Simulation summary

InGaZnO4 in P2/m, monoclinic, Al-on-Ga substitution paired with a Li-on-Zn substitution, cation-ordered structure, total magnetic moment 1 μB for q = 0 and 0 μB for q = -1 | DD-r2SCAN (remark: the pair isn't bound at some charges) | mass-weighted structural difference ΔQ = (Σ mi ΔR_i²)^½ between charge states 0 and -1: 2.58 amu^½ Å | max. atomic displacement, 0/-1: 0.15 Å
rocksalt MgO, Ga-on-Mg substitution paired with a Ti-on-Mg substitution, charge -1, spin 1, about C2v symmetry, nucleus: Ti with 6 O at 2.16 to 2.28 Å, part of the defect and with the most spin | DD-PBE0 on HSE06 geometries (remark: not checked against measurements) | nuclear quadrupole coupling constant CQ of ⁴⁷Ti: -43.8 MHz
interstitial oxygen close to the interface of o-Hf0.5Zr0.5O2(100) with amorphous SiO2, 1.3 Å from interface 1 on the a-SiO2 side, q = 0: 1 O + 1 Si neighbours, q = -2: 1 Hf + 1 Si neighbours | HISS (remark: one site in one model; a metastable level in HSE06; the same calculation in HSE06 missed its lab check) | Fermi energy, from the orthorhombic Hf0.5Zr0.5O2 VBM, at which charge states 0 and -1 are equally stable: 3.47 eV | Fermi energy, from the orthorhombic Hf0.5Zr0.5O2 VBM, at which charge states -1 and -2 are equally stable: 2.18 eV
theta-Al2O3 in C2/m, Hf on Al's site next to interstitial H, charge -2, Cs symmetry, local vibrational mode: the 2nd highest of 3 | HSE06 at r2SCAN's lattice | ω_harm (100-site cell, 1 k-point): 1485 cm^-1
a-InGaO (In:Ga = 2:1), O atom (neighbours Ga at 1.84 Å (which has 4 O), Ga at 1.92 Å (4 O), In at 2.18 Å (5 O); 3.68 Å from the defect) at an O vacancy holding one H (charge +1; as H on metal; the missing O was bonded to 1 In and 2 Ga; nearest metals In at 1.6 Å, Ga at 1.9 Å, Ga at 3.2 Å, In at 3.2 Å and Ga at 3.3 Å) | LAK on r2SCAN geometries (remark: such values missed their lab check; a learned potential made the glass; includes a lasting rearrangement of the glass) | oxygen-17 quadrupolar coupling C_Q: 4.86 MHz | quadrupole asymmetry parameter η: 0.40
Si0.5Ge0.5(100)-(2×1):H with one H per dimer atom, N atom (in C6H18N3Sn; bonded to 2 C and Sn; one of 3 alike) of the adsorbed product of the step Si-H* + Sn(NMe2)4 → Si-Sn(NMe2)3* + HNMe2, adsorbate coverage of 0.82 per nm² | PBEsol ΔSCF on r2SCAN+rVV10 geometries (remark: not checked against measurements; one random arrangement of the alloy; the product may have lower forms) | N 1s core-level shift relative to N bonded to 2 C and Sn in gas-phase Sn(NMe2)4: -1.36 eV
solid Fe(C10H12O)(CO)3 (C10H12O has SMILES CC(=O)C=CC1=CCCC=C1), molecular solid, P21/c, 4 f.u. per primitive cell | rev-vdW-DF2 (remark: this method missed its lab check on differences between like compounds; probably too high, as the crystal has no thermal expansion or disorder) | molar entropy of sublimation at T = 298 K and p = 1 bar: 234 J/(mol K)
bare Mo(110) surface, Si atom (bonded to C and 3 Cl) of intact adsorbed SiMeCl3, adsorbate coverage of 0.89 per nm² | r2SCAN ΔSCF on r2SCAN+rVV10 geometries (remark: its lab check passed, but had no case like this; at best metastable, as a reacted form is lower) | binding energy of the Si 2p3/2 photoemission line (zero at the Fermi level, calibrated using one measured line): 103.04 eV
a-InGaO (In:Ga = 1:5), O atom (bonded to 1 In and 2 Ga; 3.22 Å from the defect) at an O vacancy holding two H (charge +2; as one H on metal and a hydroxyl; the missing O was bonded to 1 In and 2 Ga; nearest metals Ga at 1.8 Å, Ga at 1.9 Å, In at 2.5 Å, Ga at 3.2 Å and Ga at 3.6 Å) | r²SCAN (remark: such values missed their lab check; a learned potential made the glass) | oxygen-17 quadrupolar coupling C_Q: 4.98 MHz | quadrupole asymmetry parameter η: 0.13
bare β-Si3N4(0001), surface N atom (bonded to 2 Si, and to Si of the adsorbate; 0.2 Å below the adsorbate-free surface's top heavy atom) beside intact adsorbed SiH2(NHtBu)2, coverage 0.67 per nm² | r2SCAN on r2SCAN+rVV10 geometries (remark: the surface is metastable, as it has a lower form; partly dissociated, with a bond stretched by over 18%; at best metastable, as a reacted form is lower) | ground-state Bader charge of N: -2.30 e | Bader charge of N with the core hole (hole charge included): -1.72 e
otherwise hydrogen-covered silicon (110) face, band of the symmetric Ge-H stretch of GeH3 bonded to Ge (one mode per cell) at the reacting site after the step GeH4(g) → GeH3* + H* (at two bonded surface atoms (bare Ge and bare Ge)), 1.3 nm² surface cell | rev-vdW-DF2 (remark: the product may have lower forms) | mean internuclear distance r of the bonds taking part in the stretch: 1.544 Å
Ti(NH3)CpCl adsorbed on N/Ti-terminated TiN(100) | rev-vdW-DF2 | Ti–N bond length in the adsorbate: 2.32 Å
a-SiC:H with 42 at.% H (modeled as Si40C44H60), reaction Si-Si + H2S → Si-SH + H-Si of one molecule with one Si-Si bond, transition state at a representative Si–Si bond (2.47 Å), attacked Si environment 3 C + 1 Si, leaving Si environment 3 C + 1 Si at 101°, 110° and 119° to the bond | r2SCAN+rVV10 (remark: the glass is a bond-switching model) | imaginary frequency ν‡ with the rest of the glass network frozen: 695 cm^-1 | r(Si_attacked···Si_leaving): 2.85 Å | Si–S distance (attacked atom to the molecule's S): 2.52 Å | distance between the S of the molecule and the transferred H: 1.53 Å | distance d(Si–H) between the leaving and transferred atoms: 1.84 Å
As vacancy near the pseudomorphic In0.5Al0.5As/In0.5Ga0.5As(001) interface, at a depth of 6.6 Å in the In0.5Ga0.5As from interface 1, with 2 Ga + 2 In as nearest neighbors | HSE06 (remark: one site in one model; one charge is only metastable; the defect moves or rebonds away from this site; not converged with the cell's size; this method missed its lab check) | ε_vert(-2→-3) − E_VBM(In0.5Ga0.5As): 1.23 eV | E_relax after vertical transition (-2 → -3): 0.25 eV | ε_vert(-3→-2) − E_VBM(In0.5Ga0.5As): 0.77 eV | E_relax after vertical transition (-3 → -2): 0.22 eV | mass-weighted atomic displacement on charge capture or emission, ΔQ (-2/-3): 5.5 amu^½ Å
SiHCl3* dissociation to SiHCl2* + Cl* over Si-precovered, Si-terminated CoSi2(111) (16.1 adatoms/nm²), supercell area of 1.12 nm² | RPBE//rev-vdW-DF2 | Ea,rev (from separately adsorbed products): 1.67 eV | transition-state level on the energy profile, with the gas-phase reactant as zero: 1.26 eV
rock-salt PbSe in Fm-3m, Bi on Pb's site | DD-RSH-CAM | closest bismuth–selenium distance, charge state +1: 2.94 Å | Δr(Bi) from the lattice site, q = +1: 0.01 Å
rutile TiO2, Co-on-Ti substitution, charge -1, spin 2, about D2h symmetry, nucleus: Ti with 6 O at 1.94 to 1.99 Å, 3.55 Å from the atom with the most spin, mean of 4 alike | r2SCAN on HSE06 geometries (remark: hardly checked against measurements for such a metal; the ground state is unsure; in a test radical the isotropic part was over 25% off the all-electron value) | isotropic hyperfine parameter a for ⁴⁷Ti: -0.17 MHz | ⁴⁷Ti anisotropic hyperfine coupling b (A∥ = a + 2b): -0.20 MHz
the aqueous equilibrium [Ge(H2O)4]²⁺ + C2O4²⁻ ⇌ [Ge(C2O4)(H2O)] + 3 H2O, ligand, in any protonation state: oxalate | ωB97M-V/SMD//B3LYP-D4 with no outer waters (remark: this method missed its lab check; the method's mean absolute error on like measurements is 9.3 log units) | lg K for complex formation at 25 °C: 27.8 | standard Gibbs free energy change for the reaction at 25 °C: -158.7 kJ/mol
FeSi2 in P4/mmm, randomly placed Si atoms on Fe sites, 6.2 per 100 lattice sites, or 19% of the Fe sites, begun with parallel moments | GGA-PBEsol (remark: a cell changed shape, which a film might not allow) | average magnitude of the atomic magnetic moments: 0.03 Bohr magnetons | largest absolute magnetic moment on any atom: 0.68 Bohr magnetons
gas-phase ligand exchange MgCp2 + AlCl3 → MgCpCl + AlCpCl2 | PBE0-D3(BJ)//ωB97X-D3(BJ) (remark: not checked against measurements) | ΔH_rxn at 298 K: 2.1 kJ/mol
Ga-site vacancy near the interface of Al2O3 on GaAs(001) terminated by Ga, 3.2 Å into the GaAs from interface 1, the upper cation-terminated (001) face of GaAs against Al2O3, site bonded to 4 As | HSE06 (remark: one site in one model; a metastable level; includes a wider rearrangement of the stack; not converged with the cell's size; this method missed its lab check) | (0/-1) charge transition level above the VBM of GaAs: 0.92 eV | trap depth below the GaAs conduction band edge, 0/-1 transition: 0.33 eV | E(0/-1) − EV, with EV of amorphous Al2O3: 3.67 eV | (0/-1) charge transition level below the CBM of amorphous Al2O3: 1.77 eV | (-1/-2) charge transition level above the VBM of GaAs: 1.14 eV | trap depth below the GaAs conduction band edge, -1/-2 transition: 0.11 eV
rutile SnO2 in P42/mnm, Ta on Sn's site next to Zn on Sn's site, charge +1, spin 1, about C1 symmetry, nucleus: O with 2 Sn at 2.15 to 2.16 Å and 1 Zn at 2.31 Å, with the most spin | HSE06 | oxygen-17 hyperfine interaction tensor eigenvalue closest to zero: 41.8 MHz | principal component of A(¹⁷O) with the second-largest magnitude: 42.3 MHz | ¹⁷O principal hyperfine coupling constant (largest in magnitude): -160 MHz | core correction A1c to the ¹⁷O Fermi-contact hyperfine coupling: 58.0 MHz
interstitial O near the interface of SiO2 on Si0.5Ge0.5(001) strained to Si, 2.4 Å into the amorphous SiO2 from interface 1, bonded to 2 Si at charge 0, bonded to 2 Si at charge -2, Fermi level at the VBM of Si0.5Ge0.5, against O2 molecules | HSE06 (remark: one site in one model; includes a wider rearrangement of the stack; not converged with the cell's size; its depth differs with its charge; not checked against measurements) | E_f (q = -2): -0.15 eV
[MoO(SO4)(OH)(H2O)3](aq), distorted octahedral, doublet, ligand bound by 1 sulfuryl O; ligand, in any protonation state: sulfate | ωB97M-V/SMD//B3LYP-D4 with no outer waters | unpaired spin population on the Mo atom: 0.98
suspended 6-cation-layer-thick TiO2 membrane cut parallel to the (101) plane of anatase (I41/amd), (2×1) surface supercell, unpassivated, 2 Ga_Ti + 1 V_O per 39 Å², dopants in the top cation layer | r2SCAN on r2SCAN+rVV10 geometries (remark: not checked against measurements) | solution energy (taking up β-Ga2O3 and giving off rutile TiO2): 0.619 eV per Ga | doping-induced shift of the dopant-side vacuum level relative to the far-side vacuum level: -0.46 eV
loss of one H atom from adsorbed HCHO to the Ru(0001) surface, leaving HCO* and H*, at a C2H5 precoverage of 5.9 per nm², supercell area of 1.02 nm² | rev-vdW-DF2 | C-H bond length in the transition state (breaking bond): 1.58 Å | magnitude of the imaginary vibrational wavenumber at the saddle point, slab kept rigid: 612 cm^-1 | net atomic Bader charges summed over the adsorbate in the transition state: -0.68 e | ZPE difference between transition state and initial state: -0.15 eV
reaction of the F⁻ anion with SiH2F–GeH3 (model compound for SiGe) that cleaves the Si–Ge linkage in water, 3 extra explicit H2O, [etchant] = 1 M, associative pathway | PBE0-D3(BJ)/SMD//B3LYP-D4 (remark: this method missed its lab check; ωB97M-V's barriers for Ge and SiGe are far above those from measured etch rates) | effective activation Gibbs energy at 25 °C (maximum rise above the lowest preceding minimum, reactants included): 41.3 kJ/mol | base-10 logarithm of the per-bond Eyring rate in s⁻¹ at 25 °C and an etchant concentration of 1 mol L⁻¹: 5.6
zinc-blende CdTe in F-43m, Re on Cd's site, net spin 1 μB at charge +2 and 0 μB at charge +1 | DD-r2SCAN (remark: such values missed their lab check) | reorganisation energy λ for q = +2, starting at the q = +1 equilibrium geometry: 0.17 eV | SHR in charge state +2, from the geometry of charge state +1: 14 | ħΩ (charge +2, +2/+1 configuration coordinate): 11 meV | reorganisation energy λ for q = +1, starting at the q = +2 equilibrium geometry: 0.19 eV | SHR in charge state +1, from the geometry of charge state +2: 14 | ħΩ (charge +1, +2/+1 configuration coordinate): 12 meV
clean gold (111) surface, ordered monolayer of the phosphonic acid C2H7O3P (R-PO(OH)2 → RPO3H* + ½ H2, R = ethyl), grafting density 4.58 molecules/nm², 1 per simulation cell | rev-vdW-DF2 (remark: this kind of calculation missed its lab check; such changes were mostly too negative; without the herringbone reconstruction) | work-function modification Δϕ due to the coating: -1.21 eV
low-cristobalite SiO2(101) (single-silanol coverage: 4.9 nm⁻²), band of the Si-O stretch of OH bonded to Hf and Si (mixed with the Hf-O stretch of O bonded to Hf and La; one mode per cell) at the reacting site after the step La-O-H* + HfCl4 → La-O-HfCl3* + HCl (earlier: LaCp3 binds at O-H and loses Cp as CpH, then H2O replaces the grafted group's Cp with OH, releasing CpH (twice)), 1.6 nm² surface cell | rev-vdW-DF2 (remark: the product may have lower forms) | mean internuclear distance r of the bonds taking part in the stretch: 1.689 Å
hydroxylated monoclinic ZrO2(-111), with 4.5 bridging OH per nm², Cl atom (in Cl3Ti; bonded to Ti, and to Zr of the surface; Cl-Ti 2.36 Å, Cl-surface Zr 2.72 Å) of the adsorbed product of the step O-H* + TiCl4 → O-TiCl3* + HCl, coverage 0.75 per nm² | HSE06 ΔSCF on r2SCAN+rVV10 geometries (remark: not checked against measurements; the product may have lower forms) | Cl 2p3/2 binding energy minus that of Cl bonded to Ti in gaseous TiCl4: -2.10 eV
perovskite SrTiO3 with 2 Ca for Sr and 2 Hf for Ti in 8 formula units, one quasi-random cell, stress-free, space group P1 | GGA-PBEsol (remark: not checked against measurements) | ω_max(Γ) (optical modes, 40-atom cell, no LO-TO splitting): 830 cm^-1